DFT results

B2GP-PLYP-D3(BJ)//ωB97X-D3(BJ) predicts that the gas-phase DEA pathway from HfCl2(NH2) to the fragment anion NH2⁻ and its neutral counterpart HfCl2 (remark: not checked against measurements; spin-contaminated) has a thermochemical reaction threshold ΔE(0 K) of 3.92 eV.

LDA predicts that rutile TiO2 with 1 Mg for Ti and 2 interstitial H in 8 formula units (lowest arrangement found, stress-free, space group Cm, the ideal rutile cell's axes a ≤ b) (remark: the same calculation in r2SCAN+rVV10 missed its lab check; undoped rutile TiO2 comes out much too soft) has a polar soft-mode frequency ω_SM along a of 138 1/cm, a soft-mode frequency along the b axis of 185 1/cm, a soft-mode frequency along the c axis of 117 1/cm, a proportion of the ionic dielectric response along a arising from the soft phonon of 0.11, a fractional soft-mode contribution to ε_ion along b of 0.11 and a relative weight of the soft mode in the phonon part of the permittivity (E ∥ c) of 0.20.

PBEsol on HSE06 geometries gives a B-for-Si substitution in 4H-silicon carbide (P6_3mc, no. 186) (4H polytype, charge 0, spin 1/2, on the hexagonal site of Si, about Cs symmetry, nucleus: C with 4 Si at 1.89 Å, 2.96 Å from the atom with the most spin, mean of 2 alike) an isotropic ¹³C hyperfine coupling constant of 8.64 MHz, a dipolar part of the ¹³C hyperfine interaction, (A∥ − A_iso)/2 of 5.59 MHz and an atomic spin population (Voronoi partitioning) of 0.051 electrons.

HSE gives O_Se point defect in unsupported puckered 2D SnSe (remark: such sites, shapes and spins missed their lab check) a total spin magnetisation (q = -2) of 0.0 μ_B, a shortest O–Sn interatomic distance at charge -2 of 2.07 angstrom and a q_Bader(O), charge state -2 of -1.35 e.

transition-state theory on r2SCAN+rVV10 predicts that tricarbonyl(trimethylenemethane)ruthenium adsorbed on a full inhibitor layer of butanethiol (bound by BuSH + OH* → C4H9S* + H2O; 3.3 per nm²) on OH-terminated amorphous HfO2 (6.7 OH nm⁻²) (1.19 nm² cell, gas at 10 Pa) (remark: not checked against measurements; one patch of a glass that a learned potential made; with estimated vibrations) has a base-10 logarithm of the equilibrium fractional coverage of the intact adsorbate at 250 °C, without reactions of -7.7.

r2SCAN-D4//ωB97X-D3(BJ) predicts that gaseous MoS2 (name: molybdenum disulfide) (remark: the singlet is spin-contaminated, so the true gap is probably about twice this) has a singlet–triplet splitting ΔE_ST (singlet minus triplet, no ZPE) of 0.24 eV.

r²SCAN predicts that interstitial O in amorphous In-Ga-Zn oxide (In:Ga:Zn = 1:3:2) (at a site where it rests at charge 0 as a peroxide ion, with O bonded to Ga at 1.87 Å, Zn at 2.13 Å, In at 2.46 Å, and O bonded to In at 2.18 Å, In at 2.26 Å) (remark: a learned potential made the glass; not checked against measurements, and a related check on crystals missed; the RPA puts such levels lower in energy; one site in one model) has an E_CBM - E(0/2-) of 0.96 eV.

binary-encounter-Bethe (BEB) theory on Hartree-Fock orbitals with an ωB97M-V threshold predicts that gaseous InMe(OMe) (name: methoxo(methyl)indium) (remark: not checked against measurements) has a 8 eV total electron ionisation (EI) cross-section of 0.0649 Å², a 10 eV total electron ionisation (EI) cross-section of 0.371 Å², a 12 eV total electron ionisation (EI) cross-section of 0.886 Å², a 15 eV total electron ionisation (EI) cross-section of 1.94 Å², a 20 eV total electron ionisation (EI) cross-section of 4.31 Å² and a 30 eV total electron ionisation (EI) cross-section of 7.66 Å².

transition-state theory on RPBE predicts that a lone Co adatom on an Ti-doped Co(0001) surface (1/4 of top-layer sites substituted) (remark: not checked against measurements; the added element's arrangement is assumed; the prefactor is assumed, and may be tenfold off) has a site-exchange rate per path with a top-layer atom, 25 °C of 1.7e-09 s⁻¹, a site-exchange rate per path with a top-layer atom, 100 °C of 3.4e-05 s⁻¹, a site-exchange rate per path with a top-layer atom, 250 °C of 2.7 s⁻¹ and a site-exchange rate per path with a top-layer atom, 400 °C of 1400 s⁻¹.

HSE gives N on Si's site in beta-Si3N4 (P63/m) (net spin 1 μB at charge -4 and 0 μB at charge -5) (remark: one charge is never the lowest (negative U); the same atoms are lower as another defect; an unsure charge correction; such energies were too low in their lab check) a vertical absorption energy for exciting an electron from the defect at charge -5 to the conduction band of 2.54 eV and a vertical PL energy, valence band hole captured by the defect at q = -5 of 3.23 eV.

a collision-limit estimate on ωB97M-V//PBE0-D3(BJ) gives the gas-phase reaction Si(NiPr2)(OMe)3 → Si(OMe)3 + NiPr2 (remark: not checked against measurements) a log10(k∞,max/s⁻¹) at 200 °C of -26.9, a log10(k∞,max/s⁻¹) at 300 °C of -18.6 and a log10(k∞,max/s⁻¹) at 400 °C of -12.8.

transition-state theory on rev-vdW-DF2//r2SCAN+rVV10 gives the reaction Mo(MeCp)(CO)2(NO) → O* + C8H7MoNO2* (Mo(MeCp)(CO)2(NO) = dicarbonyl(methylcyclopentadienyl)(nitrosyl)molybdenum) at a full inhibitor layer of acetylacetone (enol) (bound by Hacac → C5H7O2* + ½ H2; 2.7 per nm²), less one molecule per cell, on clean W(110) surface (1.48 nm² cell, gas at 10 Pa) (remark: not checked against measurements; from a constrained structure, not a true saddle; with estimated vibrations) a log10 of the net rate per site in s⁻¹ at 150 °C, for this reaction in the absence of competing ones of 4.2, a log10 of the net rate per site in s⁻¹ at 250 °C, for this reaction in the absence of competing ones of 4.2 and a log10 of the net rate per site in s⁻¹ at 350 °C, for this reaction in the absence of competing ones of 4.1.

LAK on r2SCAN geometries predicts that a Ga atom (bonded to 4 O; 3.86 Å from the defect) at an O vacancy holding one H (charge +1; as H on metal; the missing O was bonded to 3 Ga; nearest metals Ga at 1.8 Å, Ga at 2.0 Å, Ga at 2.3 Å, Ga at 3.1 Å and Ga at 3.2 Å) in glassy Ga2O3 (remark: such values missed their lab check; a learned potential made the glass) has a ⁷¹Ga QCC (C_Q) of 6.1 MHz.

RPBE + a wind-force scattering model gives the Ti solute–vacancy exchange jump into a neighboring Cu site of cubic copper (Fm-3m, no. 225) (2.53 Å jump with fractional vector 0, 0.5, 0.5) (remark: the same calculation in r2SCAN missed its lab check) a wind effective charge–resistivity product K for current along the hop direction (negative if the atom is pushed with the electrons) of -348 micro-ohm cm.

r2SCAN on r2SCAN+rVV10 geometries gives the adsorbed product of the step O-Hf(NEtMe)3* + H2Se → O-Hf(NEtMe)2(SeH)* + HNEtMe (earlier: Hf(NEtMe)4 binds at O-H and loses NEtMe as HNEtMe) on α-cristobalite SiO2(101) with 4.9 single silanols per nm² (coverage 0.61 per nm²) (remark: the product may have lower forms) a change in vacuum level on adsorption (after minus before) of -0.12 eV.

ωB97M-V/C-PCM//B3LYP-D4 predicts that the aqueous Ge(SiH3)(OH)2-SiH3 + H3PO4 reaction (Ge–Si cleavage, SiGe cluster model) (3 further explicit waters, etchant at 1 mol/L, direct path with no adduct) (remark: this method missed its lab check; no saddle was found, so a constrained structure stands in for it) has a Gibbs free energy of the first transition state (Ge–O formation, Ge–Si cleavage and H transfer) relative to the separated reactants at 25 °C of 163.8 kJ mol⁻¹.

HSE06-D3(BJ)//r2SCAN+rVV10 gives the reaction Mo(MeCp)(CO)2(NO) → Mo(MeCp)(CO)(NO)* + CO (Mo(MeCp)(CO)2(NO) = dicarbonyl(methylcyclopentadienyl)(nitrosyl)molybdenum) on Cu2O(100) with 5.6 bridging OH/nm² (model of native copper oxide) (1.43 nm² cell) (remark: r2SCAN+rVV10 missed its lab check on barriers) a transition-state energy relative to the adsorbed state of 1.73 eV and an E_TS − E(separated reactants) of 0.70 eV.

r2SCAN-D4//ωB97X-D3(BJ) predicts that the gas-phase dissociative electron attachment e⁻ + ZnEt(OSiMe3) → Zn(OSiMe3)⁻ + C2H5 (remark: not checked against measurements) has a thermochemical reaction threshold ΔE(0 K) of 0.91 eV.

rev-vdW-DF2 predicts that the CH3C(O)CC(CH3)O/Ir(111) adsorption system has a total net Bader charge summed over the adsorbate atoms of -0.53 e, a work function change upon adsorption at one adsorbate per 1.03 nm² of -1.37 eV and a largest harmonic frequency of the adsorbed species of 3067 1/cm.

r2SCAN-D4/SMD//B3LYP-D4 gives aqueous-phase Ge–O bond scission by HF + H3O⁺ in the GeO2 model cluster Ge(OH)3-OGe(OH)3 (3 further explicit waters, etchant at 1 mol/L, its parts already together, associative path) (remark: this method missed its lab check; in ωB97M-V/SMD it lies below a neighboring minimum, so is no barrier from that side) a Gibbs free energy change from the isolated reactants to the second transition state (hydrogen transfer) at 25 °C of 5.5 kJ mol⁻¹.

r²SCAN gives an In atom (neighbours O at 2.11, 2.15, 2.15 and 2.24 Å; nearest metal Ga at 3.08 Å; 2.11 Å from the defect) with the most spin in its sphere at an O vacancy (charge +1; the missing O was bonded to 1 In and 3 Ga; nearest metals Ga at 2.1 Å, In at 2.1 Å, Ga at 2.2 Å, Ga at 2.4 Å and Ga at 3.2 Å) in amorphous ternary oxide containing indium and gallium in a mole ratio of 1 to 2 (remark: a learned potential made the glass; it may ionize in a larger cell; this form is never the stable one in HSE06) an atomic s spin population ρ_s in the PAW sphere of 0.133 electrons, an on-site p spin magnetisation within the PAW radius of 0.066 electrons and a n_d↑ − n_d↓ in the atom's PAW sphere of 0.007 electrons.

PBE0-D3(BJ)//ωB97X-D3(BJ) gives the gas-phase ligand-exchange reaction TiCl4 + BH3 → TiHCl3 + BH2Cl (remark: not checked against measurements) an enthalpy of reaction at 298 K of 71.9 kJ mol⁻¹.

ωB97M-V//ωB97X-D3(BJ) predicts that the formation of GeH3SiH3 from SiH4 and GeH2 via gas-phase insertion has an Eckart tunneling coefficient of the highest-lying transition state at 100 °C of 1, an Eckart tunneling coefficient of the highest-lying transition state at 200 °C of 1, an Eckart tunneling coefficient of the highest-lying transition state at 300 °C of 1 and an Eckart tunneling coefficient of the highest-lying transition state at 400 °C of 1.

optB88-vdW//rev-vdW-DF2 gives the reaction Al(C2H5)2(Cp)* → Al(C2H5)2* + (Cp)* on Al-terminated γ-TiAl(110) (remark: the same calculation in rev-vdW-DF2 missed its lab check; no saddle was found on the path; a reactant or product has no intact minimum; further bonds break past the saddle) a peak energy of the proposed reaction pathway with respect to the adsorbed reactant of 0.23 eV and a peak energy of the proposed reaction pathway with respect to the gaseous reactant of -0.96 eV.

RPBE predicts that the Σ55 (9-52)[11-2] symmetric tilt grain boundary in bcc Nb (remark: the same calculation in r2SCAN missed its lab check) has a GBE (grain boundary energy) of 1.204 J m-2.

PBE0-D3(BJ) on r2SCAN+rVV10 geometries gives the reaction Si-O + HF → Si-F + H-O of one molecule with one Si-O bond in organosilicate glass (SiCOH) with 25% of its bridges as Si-CH2-Si (Si32C16O48H32 model) (at one 1.63 Å bond picked as typical, with the attacked Si bonded to 4 O, and the leaving O to 2 Si at an angle of 128° to the bond) (remark: the same calculation in r2SCAN+rVV10 missed its lab check on reaction energies; the glass is a bond-switching model) an energy of reaction from the separated gas molecule and glass, negative when energetically favored of 0.44 eV.

r²SCAN predicts that O-deficient, Pb-doped monoclinic Hf0.5Zr0.5O2 (P21/c), 3.12% of cation sites holding Pb and 1.56% of O sites empty for charge neutrality (stress-free, one quasi-random Zr16Hf15PbO63 cell) (remark: not checked against measurements) has an energy difference from the polar Pca2_1 phase, E − E(Pca2_1) of -39.1 meV per formula unit.

GGA-PBEsol predicts that wurtzite AlN with In on 25% of the cation sites, with the dopants filling adjacent basal planes in turn (stress-free, Al36In12N48 cell, lowest unconstrained path found for polarization reversal in 48 formula units) (remark: not checked against measurements) has an energy barrier for polarization reversal of 91.8 meV per formula unit.

LC-ωPBE-D3(BJ)/SMD//B3LYP-D4 predicts that aqueous-phase scission by H3PO4 of the silicon–oxygen bond in Si(OH)3-OPO(OH)2 (a cluster representing phosphorus-doped silica glass) (3 further explicit waters, etchant at 1 mol/L, associative path) (remark: this method missed its lab check; the change with temperature is unreliable) has a log10 of the reaction rate per bond in 1/s from the Eyring equation at 80 °C with 1 M etchant of 7.7 and a log10 of the reaction rate per bond in 1/s from the Eyring equation at 160 °C with 1 M etchant of 6.5.

HSE06 on r2SCAN geometries predicts that an O atom (bonded to 2 In and 1 Ga at 1.83 to 2.14 Å) in amorphous multicomponent oxide with In, Ga and Zn cations in a mole ratio of 2:1:1 (defect-free, quenched sample 4) (remark: such values missed their lab check; a learned potential made the glass) has a ¹⁷O QCC (C_Q) of 6.55 MHz.

r²SCAN gives a Zn atom (bonded to 3 O at 1.86 to 1.98 Å) in amorphous ternary oxide containing gallium and zinc in a mole ratio of 2 to 1 (defect-free, quenched sample 1) (remark: such values missed their lab check; a learned potential made the glass) a ⁶⁷Zn quadrupole coupling C_Q (eQV_zz/h) of 46.0 MHz and an EFG tensor asymmetry of 0.86.

LAK on r2SCAN geometries predicts that an O atom (bonded to 2 In and 2 Zn; 3.56 Å from the defect) at interstitial H (charge -1; as a hydroxyl; nearest metals Ga at 2.5 Å, Zn at 2.7 Å, In at 2.8 Å, Ga at 3.4 Å and Zn at 3.6 Å) in amorphous multicomponent oxide with In, Ga and Zn cations in a mole ratio of 1:1:4 (remark: such values missed their lab check; a learned potential made the glass; metals trap two of the electrons, and in HSE06 such forms are almost never as stable as charge +1; includes a lasting rearrangement of the glass) has a ¹⁷O QCC (C_Q) of 2.29 MHz.